First-principles data

PBEsol on rescaled r²SCAN geometries run on Ti2N (P42/mnm), Ar trapped at a vacancy of N, Ar next to 6 Ti, including the vacancy's formation, Ar taken from Ar gas, removed N referred to the pure element (remark: not checked against measurements) finished: E_sol (no ZPE) = 10.96 eV, dissolution energy with r2SCAN zero-point correction = 11.01 eV
harmonic transition-state theory on optB88-vdW//rev-vdW-DF2 run on SiH3N(C(CH3)(NCH3))(CH3)* → SiH2N(C(CH3)(NCH3))(CH3)* + H* over ScSi(010), Sc/Si termination, axes c < a < b (remark: the same calculation in rev-vdW-DF2 missed its lab check on barriers; it probably has a faster way to split) finished: log10(kf/s⁻¹) at 200 °C = 10.9, log10(kf/s⁻¹) at 300 °C = 11.3, log10(kf/s⁻¹) at 400 °C = 11.7, log10 of the backward rate constant in site⁻¹ s⁻¹ at 300 °C and unit coverages = 8.1, log10 γ at 300 °C, γ = reaction probability per gas-surface collision = 0.0
r²SCAN+rVV10 run on a free-standing (-201) film of 6 cation layers cut from β (C2/m) Ga2O3, indexed on a 12.2 × 3.0 × 5.8 Å cell, 2×1 cell, with 2 × (O added as a peroxide) on each face per 45 Å² cell (remark: not checked against measurements) finished: bond length averaged over cation layer 1 as counted from each of the two surfaces = 1.915 Å, bond length averaged over cation layer 2 as counted from each of the two surfaces = 1.891 Å, bond length averaged over cation layer 3 as counted from each of the two surfaces = 1.933 Å
transition-state theory on r²SCAN+rVV10 with RPBE's prefactor run on single Zn adatom at a square-microfacet (A-type) step on the Ni(111) surface (remark: this method missed its lab check on barriers; only a scale, as the barrier is under 3 kT) finished: single-path rate of terrace migration by hopping at 25 °C = 1.6e+11 s⁻¹, single-path rate of terrace migration by hopping at 100 °C = 2.5e+11 s⁻¹, single-path rate of terrace migration by hopping at 250 °C = 4.1e+11 s⁻¹, single-path rate of terrace migration by hopping at 400 °C = 5.5e+11 s⁻¹
hybrid DFT (HSE06) run on ferroelectric orthorhombic HfO2, complex of a tantalum-on-hafnium substitution and an yttrium-on-hafnium substitution (TaHf–YHf), charge +1, spin 1/2, about C1 symmetry, nucleus: O with 3 Hf at 2.05 to 2.28 Å, 2.38 Å from the atom with the most spin (remark: the electron may be partly the host's own) finished: isotropic hyperfine parameter a for ¹⁷O = -35.7 MHz, A_dip(¹⁷O) (A∥ = A_iso + 2A_dip) = -42.4 MHz, electric quadrupole interaction constant eQV_zz/h of O-17 = -4.21 MHz, η = 0.51, spin density integrated over the atom's Voronoi cell = 0.257 electrons, atomic s spin population ρs (PAW sphere) = 0.006 electrons
r²SCAN+rVV10 run on Zr(NMe2)4 adsorbed on α-cristobalite SiO2(101) with 4.9 F per nm², adsorbed without dissociation, 0.61/nm² (remark: at best metastable, as a reacted form is lower in r2SCAN+rVV10) finished: shortest interfacial Zr-F bond, adsorbate Zr to substrate F = 2.28 Å, shortest interfacial N-Si bond, adsorbate N to substrate Si = 1.85 Å, maximum adsorption-induced Zr–N bond length change = 0.273 Å, maximum adsorption-induced C–N bond length change = 0.037 Å, maximum adsorption-induced C–H bond length change = -0.013 Å
RPBE run on a Ge dangling bond (backed by two Ge and one Si) near the interface of SiO2 on relaxed Si0.25Ge0.75(001), 0.5 Å into the Si0.25Ge0.75 from interface 2, total charge 0, reaction: Ge-H + HF → Ge-F + H2 (remark: one path at one site in one model; not checked against measurements) finished: Ea (forward) = 1.49 eV
HSE06 (partly with r²SCAN force constants) + T-matrix run on alpha-Al2O3 (R-3c), phosphorus-on-oxygen substitution (PO), charge-neutral, 1 unpaired spin (remark: not checked against measurements; leaves out scattering by the defect's spin or reorientation) finished: lowest phonon scattering resonance frequency (sharp or broad) from phase-shift analysis = 4.7 THz